Task: estimate the rev-vdW-DF2 result for the elementary step cyclo[CH₂CH₂CH₂CH₂CH]* → cyclo[CH₂CH₂CH₂CHCH]* + H* on the Rh(211) surface.
Answer: C-H bond length in the transition state (breaking bond) 1.43 Å, abs(ν_imag) at the TS, rigid slab 679 cm-1, net Bader charge of the adsorbate at the transition state -0.06 e and zero-point vibrational energy correction to the forward reaction barrier -0.09 eV

Q: What does rev-vdW-DF2 with HSE06 band edges give for interstitial Ni in anosovite-type tantalum(V) nitride (using elemental reference phases for the atomic chemical potentials) (remark: a lower state may be missing; not checked against measurements)?
A: The formation energy with the Fermi level at midgap is 0.45 eV and the favored charge state for the Fermi level at the gap center is 1 e.

Task: estimate the r²SCAN+rVV10//rev-vdW-DF2 result for MoF₅ on Mo/N-terminated β-Mo₂N(001) (remark: the same calculation in rev-vdW-DF2 missed its lab check on binding energies; may include the slab's own magnetism).
Answer: harmonic Gibbs free energy of adsorption at 10 Pa and 200 °C -4.81 eV, harmonic Gibbs free energy of adsorption at 10 Pa and 300 °C -4.49 eV and harmonic Gibbs free energy of adsorption at 10 Pa and 400 °C -4.18 eV

Q: What does RPBE//rev-vdW-DF2 give for decomposition of adsorbed CH₃CH(CH)NC(CH₃)NCH(CH₃)CH₃ to adsorbed CH₃CH(CH₃)NC(CH₃)N and adsorbed CH₃CHCH on Al/Co-terminated CoAl(110) (remark: not checked against measurements; the program warned about an electronic state)?
A: The ΔE_rxn (species adsorbed separately) is -1.08 eV.

Task: estimate the one-shot HSE06 on r²SCAN+rVV10 orbitals and geometries result for a free-standing (011) film of 6 cation layers cut from polar orthorhombic (Pca21) ZrO2 (polar axis c, with 1 × (OH⁻ added on the positive face and H⁺ added on the negative face) per 38 Å² cell) (remark: not checked against measurements; rough, as the bare film leaves this phase).
Answer: H₂O adsorption energy per pair of charges placed on the faces, relative to the clean slab (negative if exothermic) -0.372 eV

Q: What does rev-vdW-DF2 with HSE06 band edges give for a Fe dopant on an Al site in alpha-alumina [R3̄c] (using elemental reference phases for the atomic chemical potentials) (remark: not checked against measurements)?
A: The formation energy with the Fermi level at midgap is 5.24 eV and the favored charge state for the Fermi level at the gap center is 0.00 e.

Task: estimate the ωB97M-V//ωB97X-D3(BJ) result for gaseous MoCl4I⁺ (singlet, cation of: tetrachloroiodomolybdenum) (remark: a ground state's spin is unsure).
Answer: E(triplet) − E(singlet) 0.00 eV

Task: estimate the B2GP-PLYP-D3(BJ)//ωB97X-D3(BJ) result for the gas-phase dissociative electron attachment e⁻ + SiMe(NH2)3 → SiMe(NH2)2⁻ + NH2 (remark: not checked against measurements).
Answer: thermochemical threshold at 0 K 4.04 eV

Q: What does DFT (PBEsol) give for Li hopping between interstitial positions in 3C-silicon carbide [F4̄3m] (path: the lowest for long-range travel, charge +1) (remark: not checked against measurements)?
A: The E_mig is 1.93 eV, the migration volume ΔVm = ∂Em/∂P is 1.6 Å3, the strain derivative of the migration barrier for biaxial strain in the (001) plane (tensile positive) is -29 meV/%, the min. dE_m/dε over orientations (uniaxial stress ∥ [110], tensile ε > 0) is -44 meV/% and the highest change in migration barrier per unit tensile strain over all orientations, uniaxial stress along [110] is 13 meV/%.

Q: What does PBE0-D3(BJ)//ωB97X-D3(BJ) give for gaseous Sb(SiH3) (name: (silyl)antimony) (remark: the singlet is spin-contaminated, so the true gap is probably about twice this)?
A: The singlet–triplet electronic energy gap (ES − ET) is 0.29 eV.

Task: estimate the transition-state theory on optB88-vdW//r²SCAN+rVV10 result for the reaction [C5HF6O2]* + Mo(CO)6 → [C5HF6O2]Mo(CO)5* + CO at a full inhibitor layer of hexafluoroacetylacetone (enol) (bound by Hhfac → C5HO2F6* + ½ H2; 2.0 per nm²) on bare W(110) (1.48 nm² cell, gas at 10 Pa) (remark: not checked against measurements; from a constrained structure, not a true saddle; the top may be a constrained point on the way into the layer; with estimated vibrations).
Answer: Arrhenius activation energy for reaction from the adsorbed state (250 °C) 1.21 eV, log10 of the surface reaction rate constant relative to the adsorbed state, k in s⁻¹, T = 250 °C 1.9, log10 of the reverse rate constant in s⁻¹ at 250 °C 8.9 and decadic logarithm of the reaction probability per incident molecule at 250 °C -9.6

Q: What does optB88-vdW//rev-vdW-DF2 give for CH₃C(O)CHO adsorbed on the Cu (111) facet (remark: the same calculation in rev-vdW-DF2 missed its lab check on binding energies)?
A: The harmonic Gibbs free energy of adsorption at 10 Pa and 200 °C is 0.27 eV, the harmonic Gibbs free energy of adsorption at 10 Pa and 300 °C is 0.56 eV and the harmonic Gibbs free energy of adsorption at 10 Pa and 400 °C is 0.85 eV.

Q: What does HSE06 on r²SCAN geometries give for an O atom (bonded to 1 In, 1 Ga and 1 Zn; to 2 In, 1 Ga and 1 Zn without the defect; 3.18 Å from the defect) at an O vacancy holding one H (charge +1; as H on metal; the missing O was bonded to 3 In and 1 Zn; nearest metals Zn at 1.9 Å, In at 2.2 Å, In at 2.4 Å, In at 2.6 Å and In at 3.5 Å) in amorphous In-Ga-Zn oxide (In:Ga:Zn = 2:1:1) (remark: such values missed their lab check; a learned potential made the glass)?
A: The C_Q (e²qQ/h) of ¹⁷O is 4.33 MHz.

Q: What does r²SCAN ΔSCF give for a missing W atom in 2H-tungsten diselenide (2H polytype, at the measured lattice, charge 0, atom: Se with 2 W at 2.45 to 2.55 Å, 2.5 Å from the defect) (remark: such values missed their lab check, which had only other elements; the ground state's spin is unsure)?
A: The Se 3d core-level shift relative to the perfect crystal is -0.96 eV, the initial-state term of ΔEB(Se 3d) (defective minus perfect crystal) is -0.56 eV and the core-hole screening component of the selenium 3d XPS chemical shift vs. the defect-free crystal is -0.40 eV.

Q: What does HSE06 + transition-state theory with r²SCAN prefactors give for interstitial H in non-crystalline Ga₂O₃ (remark: a learned potential made the glass; the activation energy is too high, to judge by measurements)?
A: The standard deviation among samples of the activation energy of the defect diffusivity D, charge +1, 100 to 400 °C is 0.16 eV.

Q: What does binary-encounter-Bethe (BEB) theory on Hartree-Fock orbitals with an ωB97M-V threshold give for gaseous InMe2(dmae) (name: (2-dimethylaminoethoxo)dimethylindium) (remark: not checked against measurements)?
A: The electron-impact total ionization cross section (TICS) at 70 eV is 23.4 Å², the electron-impact total ionization cross section (TICS) at 100 eV is 23.2 Å², the electron-impact total ionization cross section (TICS) at 200 eV is 18.9 Å², the electron-impact total ionization cross section (TICS) at 500 eV is 11.4 Å² and the electron-impact total ionization cross section (TICS) at 1000 eV is 6.99 Å².

Q: What does HSE06 on r²SCAN geometries give for a Zn atom (neighbours O at 1.90, 1.93, 1.98 and 2.02 Å; nearest metal Zn at 2.73 Å; 4.25 Å from the defect) at an O vacancy (charge +1; the missing O was bonded to 1 Ga and 3 Zn; nearest metals Ga at 1.7 Å, Zn at 1.8 Å, Zn at 2.8 Å, Zn at 2.8 Å and Zn at 3.1 Å) in amorphous Ga-Zn oxide (Ga:Zn = 1:5) (remark: not checked against measurements; a learned potential made the glass; the isotropic part lacks core polarization; this form is never the stable one in HSE06)?
A: The isotropic ⁶⁷Zn hyperfine coupling constant is 16.5 MHz, the zinc-67 principal hyperfine parameter A of smallest magnitude is 15.6 MHz, the principal ⁶⁷Zn hyperfine coupling constant of intermediate magnitude is 15.7 MHz and the zinc-67 principal hyperfine parameter A of largest magnitude is 18.3 MHz.

Q: What does r²SCAN+rVV10//rev-vdW-DF2 give for the reaction SiH3* → SiH2* + H* on Mo(321) (remark: the same calculation in rev-vdW-DF2 missed its lab check)?
A: The activation energy from the adsorbed reactant is 0.09 eV.

Task: estimate the HSE06 hybrid DFT result for C on Si's site near the interface of nitrided SiO2 on 4H-SiC(11-20) (0.9 Å into the 4H-SiC from interface 2, at a site bonded to 1 C + 2 N + 1 O) (remark: one site in one model; one charge is only metastable; this method missed its lab check; includes rebonding).
Answer: optical charge-transition level from charge -1 to 0, relative to the 4H-SiC VBM 2.23 eV, E_rel (q: -1 → 0, after the vertical transition) 1.40 eV and mass-weighted structural difference between the equilibrium geometries in charge states 0 and -1 3.9 amu^½ Å

Task: estimate the r2SCAN meta-GGA result for an O atom (neighbours In at 2.07 Å (which has 5 O), In at 2.18 Å (4 O), In at 2.25 Å (5 O), In at 2.44 Å (6 O); 3.7 Å from the defect) at interstitial H (charge -1; as H on metal; nearest metals In at 1.7 Å, Zn at 3.2 Å, Ga at 3.4 Å, Ga at 3.7 Å and Zn at 3.8 Å) in low-density non-crystalline InGaZnO₄ (mass density 4.75 g/cm³) (remark: such values missed their lab check; a learned potential made the glass; usually not the lowest form at this charge).
Answer: C_Q (e²qQ/h) of ¹⁷O -2.41 MHz and EFG asymmetry parameter η 0.33

Q: What does PBE0-D3(BJ)/SMD//B3LYP-D4 give for the aqueous reaction of HF with Si(NH₂)(OH)₂–N(SiH₃)₂ (a molecular model of silicon nitride) to cleave the Si–N linkage (explicit solvation by 3 further H2O, 1 mol dm⁻³ etchant, by an associative mechanism) (remark: this method missed its lab check)?
A: The ΔG(separated reactants → reactant complex) at 25 °C is -7.7 kJ/mol, the activation free energy from the separated reactants to the first transition state (Si–F bond formation) at 25 °C is 24.5 kJ/mol, the Gibbs free energy at 25 °C of adduct intermediate Int1 referenced to the infinitely separated reactants is -28.9 kJ/mol, the relative Gibbs energy of the adduct INT2 (25 °C, separated reactants as zero) is 39.5 kJ/mol, the relative Gibbs energy of intermediate 3 (adduct, 25 °C, separated reactants = 0) is 24.5 kJ/mol and the ΔG(isolated reactants → Si–N cleavage TS4) at 25 °C is 24.4 kJ/mol.

Q: What does PBEsol + Boltzmann transport give for ε-dititanium nitride [P4₂/mnm] (remark: the same calculation in r2SCAN missed its lab check)?
A: The ρph along the a axis at 295 K is 31.0 micro-ohm cm, the ρph along the c axis at 295 K is 11.8 micro-ohm cm and the direction-averaged phonon-limited resistivity at 295 K is 20.1 micro-ohm cm.

Q: What does PBE0-D3(BJ)//ωB97X-D3(BJ) give for the gas-phase dissociation NiCl2(thf) → NiCl2 + THF (thf: tetrahydrofuran) (remark: not checked against measurements)?
A: The BDE(0 K) is 1.00 eV.

Task: estimate the ωB97M-V/SMD//B3LYP-D4 with 12 explicit outer waters plus a DLPNO-CCSD(T) correction found without them result for the dissociation of [Co(H₂O)₆]³⁺ into [Co(OH)(H₂O)₅]²⁺ and H⁺ in water (remark: the same calculation in ωB97M-V/SMD missed its lab check; the method's mean absolute error on like measurements is 1.9 log units).
Answer: ionisation constant pKa at 25 °C -2.1

Task: estimate the LAK on r²SCAN geometries result for an O atom (bonded to 4 In; 2.48 Å from the defect) at an O vacancy holding two H (charge +2; as one H on metal and a hydroxyl; the missing O was bonded to 4 In; nearest metals In at 1.9 Å, In at 2.2 Å, In at 2.3 Å, In at 2.3 Å and Zn at 3.5 Å) in amorphous In-Zn-O with In:Zn = 1:1 (remark: such values missed their lab check; a learned potential made the glass).
Answer: C_Q (e²qQ/h) of ¹⁷O -1.77 MHz

Q: What does ωB97M-V//ωB97X-D3(BJ) give for gaseous OSFO2 (remark: not checked against measurements)?
A: The electron affinity (adiabatic) is 5.22 eV.

Q: What does HSE06 on r²SCAN+rVV10 geometries give for In,Ta co-doped antipolar orthorhombic Pbca HfO₂ with 3.12% In and 3.12% Ta on the cation sites (zero pressure, one Hf₃₀InTaO₆₄ SQS) (remark: not checked against measurements)?
A: The calculated electronic band gap (counting any defect levels) is 5.43 eV.

Task: estimate the ωB97M-V/C-PCM//B3LYP-D4 result for the aqueous cleavage of the Si-Sn bond of Si(OH)3-SnH3 (a cluster model of SiGeSn) by HF (3 further explicit waters, etchant at 1 mol/L, associative path) (remark: this method missed its lab check).
Answer: product-complex free energy at 25 °C, referenced to the free reactants -85.3 kJ/mol

Q: What does r²SCAN+rVV10 give for SiCl₄ on the fluorinated (0001) surface of wurtzite ZnO, bridging F density 5.6 nm⁻² (molecular adsorption, coverage 0.92 nm⁻²) (remark: the slab has an unscreened polarization field; at best metastable, as a reacted form is lower in r2SCAN+rVV10; a bond of the surface opens)?
A: The net Bader charge of the adsorbate is 0.20 e and the change in vacuum level on adsorption is -0.01 eV.

Q: What does DFT (PBEsol) give for an Y dopant on an In site in c-indium oxide (In(C2) site, q = 0)?
A: The Y–O distance to the 2 nearest O neighbors is 2.20 Å, the Y–O bond-stretching force constant (2 nearest O neighbours) is 5.7 eV/Å², the Y–O distance (3rd to 4th nearest O atoms) is 2.24 Å, the k_stretch(Y–O) for the 3rd–4th nearest O is 4.8 eV/Å², the d(Y–O) for the 5th–6th nearest O atoms is 2.30 Å and the radial spring constant between yttrium and the 5th to 6th closest oxygen atoms is 3.4 eV/Å².

Q: What does HSE06-D3(BJ)//r²SCAN+rVV10 give for the reaction O-H* + Ru(C6H6)(chd) → O-Ru(C6H6)(chd·H)* (Ru(C6H6)(chd) = (benzene)(1,3-cyclohexadiene)ruthenium) on a-Ta₂O₅ (4.7 OH/nm²) (cell footprint 1.27 nm²) (remark: r2SCAN+rVV10 missed its lab check on barriers; a lower path may exist; one patch of a glass that a learned potential made; the slab has a lower form)?
A: The ΔE‡ (from the adsorbed state) is 0.72 eV and the ETS relative to the separated reactants is -0.77 eV.

Task: estimate the optB88-vdW//r²SCAN+rVV10 result for the reaction [C4H8O]* + Ru(PhEt)(Et-chd) → [C4H8O]Ru(PhEt)* + Et-chd (Ru(PhEt)(Et-chd) = (1-ethyl-1,4-cyclohexadiene)(ethylbenzene)ruthenium) at a full inhibitor layer of butanal (bound by butanal → C4H8O*; 0.9 per nm²) on NH₂/NH-terminated amorphous Si₃N₄ (4.3 NH₂/nm², 4.3 NH/nm²) (cell footprint 1.16 nm²) (remark: not checked against measurements; a spectator ligand has slipped on or left its metal; its edge-sharing tetrahedra may be unusually reactive; one patch of a glass that a learned potential made; the slab has a lower form).
Answer: ΔE, separated reactants → adsorbed products 0.92 eV and ΔEr for non-interacting reactants going to non-interacting products 2.04 eV